Simulation summary

With hybrid DFT (HSE06), we obtain for Mg2Ni3Si [R-3m] (remark: not checked against measurements; this method has a lower state, which isn't used) a ballistic-limit conductance per cross-sectional area, current crossing the (0001) plane of 0.687 ×10¹⁵ S/m², a ballistic-limit conductance per cross-sectional area, current crossing the (101̄0) plane of 0.335 ×10¹⁵ S/m², a ballistic-limit conductance per cross-sectional area, current crossing the (112̄0) plane of 0.333 ×10¹⁵ S/m², a ballistic-limit conductance per cross-sectional area, current crossing the (101̄1) plane of 0.355 ×10¹⁵ S/m² and an average Sharvin conductance per unit area over all plane orientations of 0.457 ×10¹⁵ S/m².

Calculations on an In atom (neighbours O at 2.08, 2.18, 2.22, 2.26 and 2.28 Å; nearest metal In at 3.01 Å; 1.88 Å from the defect) at an O vacancy (charge +1; the missing O was bonded to 3 In; nearest metals In at 1.5 Å, In at 1.9 Å, In at 3.4 Å, Zn at 3.5 Å and In at 3.5 Å) in amorphous indium-zinc oxide (2:1 In:Zn) with DFT (r2SCAN) (remark: not checked against measurements; a learned potential made the glass; it may ionize in a larger cell; this method's Ga and In couplings were 30 to 70% too small in two measured radicals; the isotropic part lacks core polarization; this form is never the stable one in HSE06) yield a ¹¹⁵In isotropic hyperfine coupling constant of 805 MHz, a principal hyperfine parameter Aii of ¹¹⁵In (smallest in magnitude) of 763 MHz, a principal hyperfine parameter Aii of ¹¹⁵In (second largest in magnitude) of 765 MHz and a strongest principal hyperfine coupling to the indium-115 nucleus of 888 MHz.

Calculations on the reaction Ga (second layer) + Si (top layer) → Ga (top layer) + Si (second layer) (direct exchange between the top two layers; the two bonded atoms swap places directly, with no adatom or vacancy to help) on clean Si(001)-(2×1) under −1.5% biaxial strain (2.29 nm² simulation cell) with RPBE//r²SCAN+rVV10 (remark: not checked against measurements; its electronic state is in doubt) yield an activation barrier from an intermediate of 0.81 eV and an activation energy of the reverse reaction of 1.31 eV.

Calculations on the reaction O-[C5H13O2Si]* + Ru(EtCp)2 → O-Ru(EtCp)* + [C5H13O2Si]EtCp (Ru(EtCp)2 = bis(ethylcyclopentadienyl)ruthenium) at a full inhibitor layer of trimethoxy(propyl)silane (bound by Si(nPr)(OMe)3 + H* → SiC5H13O2* + CH4O; 1.8 per nm²) on TiN(111), with a full layer of O in the places of the next N, and H on one O in three (1.62 nm² cell, gas at 10 Pa) with transition-state theory on rev-vdW-DF2//r²SCAN+rVV10 (remark: not checked against measurements; a surface atom is drawn up, over an unknown barrier; from a constrained structure, not a true saddle; other bonds change too; the final products' energy is unknown; with estimated vibrations) yield a log10 of the net turnover frequency in s⁻¹ at 150 °C, neglecting competing reactions of -66.8, a log10 of the net turnover frequency in s⁻¹ at 250 °C, neglecting competing reactions of -54.2 and a log10 of the net turnover frequency in s⁻¹ at 350 °C, neglecting competing reactions of -45.6.

Calculations on the aqueous cleavage of the Si-O bond of Si(CH3)-O at a corner of the cage Si4O6, whose other corners bear H (a cluster model of a low-k organosilicate) by HF (with 3 extra explicit water molecules and 1 M etchant, via an associative route) with LC-ωPBE-D3(BJ)/SMD//B3LYP-D4 (remark: this method missed its lab check; the change with temperature is unreliable) yield a per-bond log10 TST rate (rate in s⁻¹) for 1 M etchant at T = 80 °C of 2.3.

Calculations on the point defect Be_In in bixbyite In₂O₃ (In site symmetry C2, defect charge -1, Be off-site, excl. free-carrier scattering, N_def = 1e20 cm^-3) with PBEsol (partly with r²SCAN force constants) + T-matrix and Boltzmann transport (remark: the same calculation in r2SCAN missed its lab check on dopants that give free carriers; the defect's scattering is probably a little low) yield an average defect scattering rate of 0.5 THz phonons from the force-constant difference alone of 0.053 ns⁻¹, an average defect scattering rate of 1 THz phonons from the force-constant difference alone of 0.95 ns⁻¹, an average defect scattering rate of 1.5 THz phonons from the force-constant difference alone of 6.6 ns⁻¹, an average defect scattering rate of 2 THz phonons from the force-constant difference alone of 35 ns⁻¹, an average defect scattering rate of 3 THz phonons from the force-constant difference alone of 82 ns⁻¹ and an average defect scattering rate of 4 THz phonons from the force-constant difference alone of 91 ns⁻¹.

With HSE06 on r²SCAN geometries, we obtain for a Ga atom (neighbours O at 1.84, 1.87 and 1.87 Å; nearest metal Ga at 3.17 Å; 1.9 Å from the defect) with the most spin in its sphere at an O vacancy (charge +1; the missing O was bonded to 1 In, 1 Ga and 1 Zn; nearest metals Ga at 1.9 Å, Zn at 2.5 Å, In at 2.6 Å, In at 3.1 Å and Ga at 3.4 Å) in a-InGaZnO (In:Ga:Zn = 3:2:1) (remark: not checked against measurements; a learned potential made the glass; it may ionize in a larger cell; this method's Ga and In couplings were 30 to 70% too small in two measured radicals; the isotropic part lacks core polarization; this form is never the stable one in HSE06) an a_iso for ⁶⁹Ga of 2580 MHz, a principal hyperfine parameter Aii(⁶⁹Ga), smallest by absolute value of 2506 MHz, a principal ⁶⁹Ga hyperfine coupling constant of intermediate magnitude of 2508 MHz and a largest-magnitude ⁶⁹Ga A-tensor principal component of 2725 MHz.

With r²SCAN+rVV10, we obtain for defect-pyrochlore AgTaO3 (stress-free, space group F-43m) (remark: not checked against measurements; the defect-pyrochlore cell's phonons weren't tested) an average bond length dav of Ag of 2.640 Å, an ECoN(Ag) of 5.8, an average bond length dav of Ta of 1.970 Å and an ECoN(Ta) of 6.

Calculations on the gas-phase dissociation ZnCl(Me-amd) → ZnCl + Me-amd (Me-amd: N,N'-dimethylacetamidinato) with PBE0-D3(BJ)//ωB97X-D3(BJ) (remark: not checked against measurements) yield a ΔE_diss(0 K) of 3.56 eV.

Calculations on the gas-phase dissociative ionization e⁻ + InMe2(nBu) → InMe2 + nBu⁺ (rearranged) + 2 e⁻ with r²SCAN-D4//ωB97X-D3(BJ) (remark: not checked against measurements) yield a thermochemical threshold at 0 K of 9.35 eV.

With transition-state theory on rev-vdW-DF2//r²SCAN+rVV10, we obtain for MoO2Cl2 adsorbed on a full inhibitor layer of benzenethiol (bound by PhSH → C6H5* + S* + ½ H2; 2.0 per nm²), less one molecule per cell, on bare Mo(110) slab (supercell area 1.54 nm², p_gas = 10 Pa) (remark: not checked against measurements; with estimated vibrations) a log10 of the equilibrium fractional coverage by the intact molecule at 400 °C, ignoring reactions of 0.0.

Calculations on an O atom (bonded to 2 Ga and 1 Zn at 1.85 to 2.07 Å) in a-InGaZnO₄ (cooling rate 3 K/ps) (melt-quench model no. 8, without defects) with r²SCAN with semicore states (remark: such values missed their lab check; a learned potential made the glass; the sign means little, as η is near 1) yield a ¹⁷O quadrupole coupling constant (C_Q) of 2.57 MHz.

Calculations on the reaction O-H* + AlCl3 → O-AlCl2* + HCl (first ligand exchange) on amorphous HfO₂ with an areal OH density of 6.7 groups/nm² (1.19 nm² simulation cell) with HSE06-D3(BJ)//r²SCAN+rVV10 (remark: r2SCAN+rVV10 missed its lab check on barriers; a higher saddle may lie on the way; one patch of a glass that a learned potential made) yield a transition-state energy relative to the separated reactants of -2.08 eV and a reverse activation energy from an intermediate of 0.54 eV.

With LAK on r²SCAN geometries, we obtain for an In atom (bonded to 6 O; 3.62 Å from the defect) at interstitial H (charge -1; as H on metal; nearest metals In at 1.8 Å, In at 2.3 Å, Zn at 2.4 Å, Zn at 3.0 Å and Zn at 3.1 Å) in amorphous In-Ga-Zn oxide (In:Ga:Zn = 2:1:1) (remark: such values missed their lab check, which had only other elements; a learned potential made the glass; usually not the lowest form at this charge; the sign means little, as η is near 1) a ¹¹⁵In NMR quadrupolar coupling parameter C_Q of 187 MHz.

With HSE06 on r²SCAN geometries, we obtain for P replacing N at an edge-type threading dislocation with an a-type Burgers vector in GaN [P6₃mc, hexagonal] (Burgers vector 1/3⟨11-20⟩, line along [0001], glide plane (1-100), core structure: 5/7 ring, one defect per 10.4 Å of line) (remark: the same calculation in r2SCAN missed its lab check in Si) an Eb to the dislocation (Eb > 0 attractive), EF − E_VBM = 1.6 eV of 2.96 eV and an Eb to the dislocation (Eb > 0 attractive), EF − E_VBM = 2.8 eV of 2.77 eV.

With PBE0-D3(BJ)/SMD//B3LYP-D4 with 12 explicit outer waters, we obtain for the aqueous equilibrium [Si(OH)4] + HF ⇌ [SiF(OH)3] + H2O (remark: not checked against measurements, and ωB97M-V/SMD's mean absolute error on binding constants is 1.8 log units) a base-10 logarithm of the equilibrium constant at 25 °C of 1.9.

With rev-vdW-DF2, we obtain for substitutional defect Nb_Zr in an unsupported 1T-ZrS₂ sheet one monolayer thick (remark: such values missed their lab check) a (-/2-) double acceptor level above the valence band of 1.53 eV, a (-/2-) double acceptor level below the conduction band of -0.39 eV and an ε(-1/-2) vs. vacuum of -5.06 eV.

Calculations on a surface O atom (bonded to 2 Ru, and to Ge of the adsorbate; 0.5 Å above the adsorbate-free surface's top heavy atom) beside reacted GeCl4 (split into Cl2Ge (on O and Ru) and 2 × Cl (on Ru)) on (2×2)-O/Ru(0001) (0.25 ML, hcp hollow) (surface coverage 0.99 nm⁻²) with r²SCAN+rVV10 (remark: other products may be lower) yield a minimum O–Ru bond length of 2.12 Å, a d_max(O–Ru) of 2.21 Å and a r(O_surf–Ge_ads) of 1.84 Å.

Calculations on 4H-SiC(0001), with one OH on each top Si atom, after replacing 3.1 OH per nm² by F (0.98 nm² cell) with HSE06//r²SCAN+rVV10 (remark: on the hexagonally stacked one of this polytype's two terraces; r2SCAN+rVV10 missed its lab check on level shifts; the starting surface has a lower form) yield a vacuum-level shift ΔE_vac from the unmodified surface, with the slab-interior potential as reference of 0.51 eV.

With r²SCAN+rVV10, we obtain for a neutral N atom on Si's site in Si(001)-(2×1):Cl (2.36 nm² simulation cell) (remark: this method missed its lab check) a segregation energy from the ninth atomic layer to the top atomic layer, with that site's Cl gone to the gas as ½ Cl2 (negative if favourable) of 0.24 eV.

Calculations on SiHI₃(a) → SiI₃(a) + H(a) on the (110) face of CsCl-prototype RuSi terminated by both Ru and Si with harmonic transition-state theory on r²SCAN+rVV10//rev-vdW-DF2 (remark: the same calculation in rev-vdW-DF2 missed its lab check on barriers; the path may rise further; it probably has a faster way to split; only an estimate, as no saddle converged) yield a log₁₀ of the forward rate constant kf (s⁻¹) at 200 °C of 10.1, a log₁₀ of the forward rate constant kf (s⁻¹) at 300 °C of 10.6, a log₁₀ of the forward rate constant kf (s⁻¹) at 400 °C of 10.9, a log₁₀(k_−1/s⁻¹), reverse step, per site with θ = 1 for each reacting adsorbate, T = 300 °C of -3.3 and a log10 of the reactive sticking coefficient at 300 °C of 0.0.

With ωB97M-V/C-PCM//B3LYP-D4, we obtain for the aqueous cleavage of the Hf-O bond of Hf(OH)3-OAl(OH)2(H2O) (a cluster model of doped or mixed HfO2) by HF2⁻ (3 additional explicit waters, etchant concentration 1 mol/L, via initial coordination of the entering group to the metal) (remark: this method missed its lab check; the change with temperature is unreliable; the metal has fewer neighbors than in many solids, so may react far more easily than its film; the metal may hold too few waters; ωB97M-V's barriers on metals are below measured ones; forms with a further bridge, which can be much lower, were left out) a per-bond log10 TST rate (rate in s⁻¹) for 1 M etchant at T = 80 °C of 2.1.

Calculations on a two-atom system of uncharged Li and Kr in free space (lowest state found, positive when the dipole vector (− to +) points toward Kr) with scalar-relativistic r²SCAN yield an electric dipole moment μ(r = 1.4 Å) of 3.62 D, an electric dipole moment μ(r = 1.5 Å) of 3.76 D, an electric dipole moment μ(r = 1.6 Å) of 3.86 D, an electric dipole moment μ(r = 1.8 Å) of 3.99 D, an electric dipole moment μ(r = 2 Å) of 3.95 D and an electric dipole moment μ(r = 2.2 Å) of 3.76 D.

With optB88-vdW//rev-vdW-DF2, we obtain for AlF-covered Ir(111) (periodic surface cell of 1.03 square nanometres) (remark: not checked against measurements) an average E_ads at 14.5 adsorbates/nm², negative for exothermic adsorption of -2.99 eV and an average E_ads at 15.5 adsorbates/nm², negative for exothermic adsorption of -2.81 eV.

Calculations on a single N-for-O substitution in an amorphous oxide with cation composition In:Ga:Zn = 3:1:1 (O site with initial bond lengths O–Zn = 1.96, 2.06, 2.14 Å and O–In = 2.08 Å) with DFT (r2SCAN) (remark: a learned potential made the glass; not checked against measurements, and a related check on crystals missed; a single hole may be bound too weakly; one site in one model; in a larger cell the conduction band may take its electrons) yield an effective correlation energy U_eff of 0.58 eV.

With hybrid DFT (HSE06), we obtain for C_Se substitutional impurity in unsupported 2D penta-PdSe₂ (remark: a hybrid suits the metal reservoir poorly; not checked against measurements) a formation energy when neutral (from graphite and solid Se) of 3.52 eV.

Calculations on the aqueous cleavage of the Zn-O bond of Zn(OH)(H2O)2-OSn(OH)3 (a cluster model of an oxide of In, Ga, Zn or Sn, such as IGZO or ITO) by oxalic acid (3 additional explicit waters, etchant concentration 1 mol/L, via initial coordination of the entering group to the metal) with PBE0-D3(BJ)/SMD//B3LYP-D4 (remark: this method missed its lab check; the vibrations don't confirm a saddle; includes the metal's uptake of water; the metal may hold too few waters; forms with a further bridge, which can be much lower, were left out) yield a ΔG of TS2 vs. separated reactants (Zn–O formation, 25 °C) of -100.5 kJ mol⁻¹.

Calculations on the gas-phase ion-pair formation e⁻ + CHCl2Br → CCl2Br⁺ + H⁻ + e⁻ with CCSD(T)//ωB97X-D3(BJ) (remark: not checked against measurements) yield a thermochemical threshold at 0 K of 11.23 eV.

With B2GP-PLYP-D3(BJ)//ωB97X-D3(BJ), we obtain for the gas-phase dissociative electron attachment e⁻ + HfCp2(OMe)2 → HfCp(OMe)2 + Cp⁻ (remark: not checked against measurements) a thermochemical threshold at 0 K of 1.98 eV.

Calculations on gaseous Ru(SiH2Cl)(CH3)CpCl(CO) with ωB97X-D3(BJ) yield a μ of 5.40 D.

Calculations on polar orthorhombic (Pca21) Hf0.5Zr0.5O2 ((011) film at -1% biaxial strain, one quasi-random Hf16Zr16O64 cell, single domain, axis 1 the long one and 3 along the polarization as counted from fluorite) with r²SCAN+rVV10 (remark: not checked against measurements) yield a d33,eff of a clamped film along the film normal of -1.44 pm/V.

With r²SCAN + Boltzmann transport with a constant mean free path, we obtain for β-LiSn [I4₁/amd, tetragonal] (r2SCAN-optimized geometry) (remark: not checked against measurements) a three-axis-averaged transverse orbital Δρ/ρ(0) at Bℓ = 100 T nm (ℓ the mean free path) of 4.3 %, a three-axis-averaged transverse orbital Δρ/ρ(0) at Bℓ = 1000 T nm (ℓ the mean free path) of 92 %, a longitudinal orbital magnetoresistance Δρ/ρ at Bℓ = 100 T nm, averaged over three axes of 2.5 % and a longitudinal orbital magnetoresistance Δρ/ρ at Bℓ = 1000 T nm, averaged over three axes of 34 %.